The Zn_Ga–Hᵢ center in 3C-GaP (charge -1, spin 1/2, about Cs symmetry, nucleus: P with 4 Ga at 2.36 to 2.38 Å, 2.38 Å from the atom with the most spin) was studied in PBEsol on HSE06 geometries (remark: this charge is never the stable one), where its Voronoi atomic spin population ρ equals 0.053 electrons.
Within r2SCAN, a Be_In center in zinc-blende InP [F-43m] (lowest formation energy configuration for each q) is found to have a relaxation volume in charge state -1 with the Fermi level at the valence band maximum of -25.5 Å^3, a relaxation volume at charge -1, Fermi level at the bottom of the conduction band of -39.2 Å^3, a strain derivative of the defect formation energy, dE_f/dε, for biaxial tension in the (001) plane, q = -1, E_F at the VBM of 99 meV/% and a first derivative of the defect formation energy with respect to tensile strain, [110] uniaxial stress, q = -1, Fermi level pinned at the top of the valence band of 49 meV/%.
The band of the rock of CH3 bonded to C (mixed with the bend of CH bonded to two C and Ir; 3 modes per cell) at the reacting site after the step Pt(MeCp)Me3 → Pt(MeCp)Me2* + Me* on adsorbate-free Ir(111) (A_cell = 1.0 nm²) was studied in PBEsol (remark: not checked against measurements; other bonds also changed, which the equation doesn't show; the product may have lower forms), where its I_IR per cell (E ⊥ surface) equals 0.6 km/mol.
Within r2SCAN, an O atom (bonded to 3 Ga at 1.84 to 2.04 Å) in non-crystalline Ga₂O₃ (defect-free, melt-quenched sample 5) (remark: such values missed their lab check; a learned potential made the glass) is found to have a ¹⁷O QCC (C_Q) of 5.64 MHz and an EFG asymmetry parameter η of 0.32.
Within r2SCAN on r2SCAN+rVV10 geometries, a free-standing ZrO₂ slab (parent phase: antipolar orthorhombic Pbca, orientation: (100), cation layers: 6) (Miller indices referred to a 10.1 × 5.3 × 5.1 Å cell, 3 H₂O adsorbed per 27 Å² surface cell on each side) (remark: the same calculation in r2SCAN+rVV10 missed its lab check; the bare film is only metastable) is found to have a binding energy per adsorbed H₂O relative to the pristine film (negative for favorable binding) of -1.316 eV.
Within r2SCAN+rVV10, the polar Pca2₁ phase of Hf₀.₅Zr₀.₅O₂ with 6.25 cat.% K and compensating vacancies on 4.69% of O sites (fully relaxed Hf₁₅Zr₁₅K₂O₆₁ supercell, one special quasi-random structure) (remark: a more distorted form of the stress-free polar phase is lower) is found to have a direction-averaged clamped-strain static permittivity of 22.2, a κ along the long axis a (static, fixed strain) of 20.0, a clamped static relative permittivity along b of 22.6 and a low-frequency dielectric constant along [001], the polar axis, at constant strain of 23.8.
The In_Si–In_Si center in Si-I (μ_tot(q = 0) = 0 μB, μ_tot(q = -1) = 1 μB) was studied in DD-r2SCAN, where its (0/1−) level relative to the valence band maximum equals 0.74 eV and its (0/1−) level's depth below the conduction band minimum equals 0.41 eV.
The Cl_O–Ge_Al center in α-Al₂O₃ [R-3c] (q = -2) was studied in r2SCAN, where its avg. Bader charge (2 O sites, 2.1 Å from defect center) equals -1.62 e, its Bader atomic charge at a single Al site (distance to defect centre: 2.4 Å) equals 2.50 e, its avg. Bader charge (2 O sites, 2.5 Å from defect center) equals -1.65 e, its Bader atomic charge at a single Al site (distance to defect centre: 2.6 Å) equals 2.51 e, its Bader atomic charge at a single O site (distance to defect centre: 2.7 Å) equals -1.68 e and its Bader atomic charge at a single O site (distance to defect centre: 3.1 Å) equals -1.63 e.
atomic B on the ferromagnetic Ni(111) surface (2.1 B atoms/nm², most stable site) was studied in rev-vdW-DF2, where its B vibrational frequency (lowest of three modes, frozen lattice) equals 434 cm^-1, its second lowest of the three B normal-mode frequencies in a rigid host equals 435 cm^-1 and its B vib. freq. (fixed host, max. of 3 modes) equals 567 cm^-1.
Within harmonic transition-state theory on RPBE//rev-vdW-DF2, CH₃CH₂I* → C₂H₅* + I* on Ru(0001) at a precoverage of 1.3 COD per nm² (1.59 nm² cell, cod: 1,5-cyclooctadiene) (remark: any barrier to entering the layer is left out; further bonds break past the saddle) is found to have a log10 of the reactive sticking coefficient at 300 °C, neglecting site blocking by the layer of -3.0.
Within HSE06, a Sc_Hf center in zircon-type HfSiO₄ (charge +1, spin 1, about C1 symmetry, nucleus: O with 1 Si at 1.71 Å, 1 Sc at 2.29 Å and 1 Hf at 2.40 Å, with the most spin) (remark: a lower, rearranged state exists) is found to have a ¹⁷O principal hyperfine coupling constant (smallest in magnitude) of 35.6 MHz, a ¹⁷O A-tensor eigenvalue of intermediate magnitude of 36.8 MHz, a principal component of A(¹⁷O) with the largest absolute value of -143 MHz and a core spin-polarisation contribution to A_iso(¹⁷O) of 50.6 MHz.
Within r2SCAN on HSE06 geometries, the Ti_Al–Zr_Al center in 2H-AlN (charge 0, spin 1, about Cs symmetry, nucleus: N with 2 Al at 1.83 Å, 1 Zr at 2.03 Å and 1 Ti at 2.10 Å, 2.1 Å from the atom with the most spin) (remark: the ground state is unsure) is found to have a quadrupolar coupling constant C_Q for nitrogen-14 of -1.02 MHz and a Voronoi atomic spin population ρ of 0.092 electrons.
a near-interface carbon interstitial in SiO₂/4H-SiC(1-100) (6.2 Å from interface 2 inside 4H-SiC, 1 C + 2 Si bonds in charge state +2, 4 Si bonds in charge state -2) was studied in TASK (remark: one site in one model; the defect moves or rebonds away from this site; its depth differs with its charge; the same calculation in HSE06 missed its lab check), where its ε(-1/-2) − E_VBM, 4H-SiC equals 2.68 eV.
Within harmonic transition-state theory on RPBE//rev-vdW-DF2, the reaction H2* + Cl* → HCl* + H* on Al-terminated Al3Ta(110) precovered with 8.6 Cl per nm² (lateral cell area: 1.4 nm²) (remark: the surface itself rearranges; the layer rearranges into a lower form than its reference; the layer has a lower arrangement that the search missed; may include a further rebuilding of the surface) is found to have a 300 °C reverse rate constant per site at unit coverages, log10(k/s⁻¹) of -6.9.
Within rev-vdW-DF2, the reaction CO2* → CO* + O* on Al/Cu-terminated θ-CuAl2(101) (remark: not checked against measurements) is found to have a surface reaction energy ΔE, each adsorbate in its own cell of -0.85 eV.
an isolated Au atom adsorbed on graphene at +1.5% biaxial strain was studied in transition-state theory on r2SCAN+rVV10 (remark: this method missed its lab check on barriers; only a scale, as the barrier is under 3 kT), where its rate constant k_hop(25 °C) per path, easiest direction equals 1.9e+11 s⁻¹, its rate constant k_hop(100 °C) per path, easiest direction equals 2.4e+11 s⁻¹, its rate constant k_hop(250 °C) per path, easiest direction equals 3.1e+11 s⁻¹ and its rate constant k_hop(400 °C) per path, easiest direction equals 3.6e+11 s⁻¹.
An O atom (neighbours Ga at 1.82 Å (which has 4 O), Ga at 1.95 Å (5 O), In at 2.12 Å (6 O)) in amorphous In-Ga-Zn oxide (In:Ga:Zn = 1:3:6) (defect-free, quenched sample 6, 1 eV broadening, energy scale calibrated to ZnO's measured peak) was studied in r2SCAN with a full core hole (remark: such values missed their lab check; a learned potential made the glass), where its O K-edge absorption onset at a cross section of 0.25 Mb equals 532.47 eV, its center of gravity of the O K-edge absorption from 528 to 548 eV equals 538.73 eV, its E_peak (O K-edge XAS, peak 1 of 3) equals 534.9 eV, its O K-edge NEXAFS peak energy (2nd peak out of 3) equals 539.7 eV and its oxygen K-edge NEXAFS peak position (3rd peak out of 3) equals 543.6 eV.
tetragonal (P42/nmc) Hf0.5Zr0.5O2 with Al on 6.25% of the cation sites, Ti on 3.12% of the cation sites and compensating vacancies on 1.56% of the O sites (stress-free, one quasi-random Zr15Hf14Al2TiO63 cell) was studied in PBEsol (remark: not checked against measurements; the tetragonal cell is distorted, and is tetragonal only on average), where its computed band-gap energy (counting any defect levels) equals 3.15 eV.
Within RPBE//r2SCAN+rVV10, the reaction O-Si(SiCl3)Cl2* + H2O → O-SiCl2(OH)* + SiHCl3 (co-reactant's ligand exchange; following O-H* + Si2Cl6 → O-Si(SiCl3)Cl2* + HCl; the grafted Si is bonded to one O of the surface; SiCl3 = trichlorosilyl) on α-cristobalite SiO₂(101) surface with 4.9 single silanol groups/nm² (lateral cell size 1.63 nm²) (remark: not checked against measurements; other bonds change too) is found to have a reaction energy with reactants and products at infinite separation of -1.16 eV, a reaction energy ΔE_r before product desorption, referenced to the separated reactants of -0.90 eV and an energy cost of releasing the product molecule from the surface into the gas phase of -0.26 eV.
A Ga atom (bonded to 5 O; 3.80 Å from the defect) at interstitial H (charge +1; as a hydroxyl; nearest metals Ga at 2.5 Å, In at 2.9 Å, In at 2.9 Å, Ga at 3.0 Å and Ga at 3.2 Å) in amorphous In-Ga-O with In:Ga = 1:2 was studied in r2SCAN (remark: not checked against measurements; a learned potential made the glass; the structure isn't a minimum in HSE06; without the cell's charged background, about 0.2 eV higher per unit of positive charge; with the core hole its sign may differ), where its initial-state gallium 1s core-electron binding energy minus its mean value in the film without defects equals -0.38 eV and its initial-state contribution to the Ga 1s binding energy shift, referenced to the same atom with no defect present equals -0.07 eV.
Within r2SCAN, the O atom (of those within 4 Å) whose 1s level changes most at an O vacancy holding two H (charge 0) in amorphous In-Ga-Zn oxide (In:Ga:Zn = 1:3:2) (remark: such values missed their lab check; a learned potential made the glass; some sites aren't minima in HSE06; some sites include a lasting rearrangement of the glass) is found to have a mean magnitude of the ¹⁷O quadrupolar coupling constant C_Q over 8 sites of 4.22 MHz, a minimum absolute nuclear quadrupole coupling constant C_Q of oxygen-17 among 8 sites of 2.69 MHz, a ¹⁷O C_Q magnitude (max of 8 sites) of 5.46 MHz and a 1σ scatter of absolute ¹⁷O C_Q values over 8 sites of 1.01 MHz.
Within HSE06 ΔSCF, an O atom (bonded to 1 Si at 1.65 Å, 1 Zr at 2.07 Å and 1 Hf at 2.47 Å; 3.6 Å from the defect's centre; at the interface) at an O vacancy with added 2 H (charge +2; 0.7 Å into the amorphous SiO2 from the interface) in a stack of interface model of orthorhombic Hf₀.₅Zr₀.₅O₂(100) on a-SiO₂ (remark: atoms' shifts narrowly missed their lab check; one small model of the interface; the alloy is an ordered stand-in; includes a wider rearrangement of the stack) is found to have an O 1s CLS referenced to the mean line inside the orthorhombic Hf₀.₅Zr₀.₅O₂ without the defect of 1.09 eV.
Within optB86b-vdW on r2SCAN geometries, Ge impurity in NbSi₂ [P6₂22] (rich limits from the elemental reference phases or the onset of spontaneous vacancy formation, neglecting secondary compound phases) (remark: not checked against measurements) is found to have an equilibrium interstitial diffusion activation energy Q in the Nb-rich limit, measured from its lowest-energy site of 4.82 eV and an equilibrium interstitial diffusion activation energy Q in the Si-rich limit, measured from its lowest-energy site of 4.02 eV.
the gas-phase ligand exchange MoH2(EtCp)2 + SiH2Cl2 → MoH(EtCp)2Cl + SiH3Cl was studied in PW6B95-D3(BJ)//ωB97X-D3(BJ) (remark: not checked against measurements), where its reaction enthalpy ΔH_r (298 K) equals 22.2 kJ/mol.
Within HSE06, the Al_Hf–N_O center in ferroelectric orthorhombic HfO₂ (charge +1, spin 1/2, on the O site with 3 Hf at a mean 2.10 Å, about C1 symmetry, nucleus: Al with 4 O at 1.81 to 2.02 Å and 1 N at 1.93 Å, part of the defect, 1.93 Å from the atom with the most spin) (remark: the electron may be partly the host's own; the isotropic part lacks core polarization) is found to have a smallest-magnitude principal value of the ²⁷Al hyperfine tensor of -32.4 MHz, an intermediate-magnitude principal component of A(²⁷Al) of -34.0 MHz and a principal ²⁷Al hyperfine coupling of largest magnitude of -35.1 MHz.
Within HSE06//r2SCAN+rVV10, the reaction HCl(g) → HCl(surface, split or whole) on HCl-covered tetragonal SrTiO₃(001), SrO-terminated, at 14.9 HCl per nm², starting from the bare surface (A = 1.21 nm² per surface cell) (remark: not checked against measurements; a lower structure may exist; a rebuilt layer, which a real surface needn't reach) is found to have an average reaction energy from zero to this coverage of -1.35 eV and an interval-averaged reaction energy (coverage from 9.9/nm² to the current coverage) of -0.77 eV.
gaseous Ru(O)H (name: hydridooxoruthenium) was studied in G0W0@ωB97X-D3(BJ)//ωB97X-D3(BJ) (remark: not checked against measurements), where its negative of the energy of occupied level 7 relative to vacuum, counted from the highest, degenerate levels grouped equals 11.9 eV, its negative of the energy of occupied level 8 relative to vacuum, counted from the highest, degenerate levels grouped equals 12.3 eV, its negative of the energy of occupied level 9 relative to vacuum, counted from the highest, degenerate levels grouped equals 12.4 eV, its negative of the energy of occupied level 10 relative to vacuum, counted from the highest, degenerate levels grouped equals 13.2 eV, its negative of the energy of occupied level 11 relative to vacuum, counted from the highest, degenerate levels grouped equals 14.0 eV and its negative of the energy of occupied level 12 relative to vacuum, counted from the highest, degenerate levels grouped equals 27.1 eV.
N₂ adsorbed on Mo(110) already carrying 2.9 (CH₃)₃CN adsorbates per square nanometre (lateral cell area: 1.75 nm²) was studied in rev-vdW-DF2, where its net adsorbate charge (Bader partitioning of the electron density) equals -1.46 e, its adsorption-induced work function change equals 0.02 eV and its upper end of the adsorbate's harmonic vibrational spectrum equals 1106 cm^-1.
The band of the O-H stretch of hydrogen-bonded OH bonded to Hf and Si (one mode per cell) at the reacting site after the step O-H* + HfCl4 → O-HfCl3* + HCl on 4H-SiC(0001) passivated with one OH group per surface silicon (A_cell = 1.0 nm²) was studied in r2SCAN+rVV10 (remark: an idealized termination; the product may have lower forms), where its average length of the stretching bonds equals 0.980 angstrom, its Cartesian IFC between the bonded atoms in the bond direction equals 41.9 eV/Å² and its H···O hydrogen-bond length equals 2.14 angstrom.
wurtzite AlN with Zr on 6.25% of the cation sites and compensating vacancies on 2.08% of the cation sites ((0001) film at -1% biaxial strain, one quasi-random Al44Zr3N48 cell, uniform polarization reversal through the layered hexagonal structure) was studied in PBEsol (remark: not checked against measurements), where its transition-state energy for polarization switching, relative to the initial polar state equals 360.8 meV per formula unit, its energy offset of the reversed-polarization state from the starting state, without dopant migration equals 0.2 meV per formula unit and its ferroelectric polarization P_s along c, half of the total reversal 2P_s equals 129.8 μC/cm2.
Within r2SCAN+rVV10, an O atom (in OH; bonded to H, and to 3 Co of the surface) of the adsorbed product of the step H2O → OH* + H* (H2O dissociates at a bond to H) on adsorbate-free Co(0001) (adsorbed at a surface density of 1.19 × 10¹⁴ per cm²) (remark: the product may have lower forms) is found to have a d_O-H of 0.96 angstrom, a closest O–Co contact distance to the surface of 1.96 angstrom, a longest O–Co bond length to the surface of 2.02 angstrom and a z coordinate relative to the highest non-hydrogen atom of the slab without adsorbate of 1.4 angstrom.
Within r2SCAN, a Vac_B center in h-BN [P6₃/mmc] (μ_tot(q = 0) = 1 μB, μ_tot(q = -1) = 2 μB) (remark: may be a broken-symmetry spin state; this method missed its lab check) is found to have a (0/1−) level relative to the valence band maximum of 1.05 eV and a (0/1−) level's depth below the conduction band minimum of 3.74 eV.